First-principles data

- BaMnSb2 (I4/mmm), at 1.5 GPa: PBE0 net magnetization 0.00 Bohr magnetons per atom
- ScMnBO4 (Pmc21): r2SCAN net magnetization 0.00 Bohr magnetons per atom
- FePdPt2 (I4/mmm): LDA net magnetization 0.93 Bohr magnetons per atom
- Cu2CoPtAl4 (Cmmm), (100)-plane biaxial strain: +1%: PBEsol net magnetization 0.06 Bohr magnetons per atom
- CrHfCN (P4/mmm): PBEsol net magnetization 0.54 Bohr magnetons per atom
- L12 PtNi3 (Pm-3m): PBE net magnetization 0.59 Bohr magnetons per atom [measured: saturation moment per atom 0.415 μB (Cu3Au type, 0 K, ordered state)]
- Ir2RhCoAl4 (P4/mmm): RPBE net magnetization 0.06 Bohr magnetons per atom
- CrRuCN (R3m), constrained to the CrMoCN lattice: PBE net magnetization 0.35 Bohr magnetons per atom
- Fe2PtNi9 (P4/mmm): PBE net magnetization 0.97 Bohr magnetons per atom
- Ag2MnCoO3 (P212121): r2SCAN net magnetization 0.29 Bohr magnetons per atom
- Pb2BiVO6 (P4/mmm): TPSS (remark: not the ground state) net magnetization 0.10 Bohr magnetons per atom
- CoRuSi2 (Pmm2), on the lattice of CoNiSi2: PBEsol net magnetization 0.12 Bohr magnetons per atom
- CoRhAs (P-62m): r2SCAN net magnetization 0.48 Bohr magnetons per atom
- HfW2VO8 (P-4m2): PBEsol net magnetization 0.04 Bohr magnetons per atom
- CdMnPI (Cm), (001)-plane biaxial strain: -1%: LDA net magnetization 0.00 Bohr magnetons per atom
- MnZnSb2O7 (C2): r2SCAN net magnetization 0.45 Bohr magnetons per atom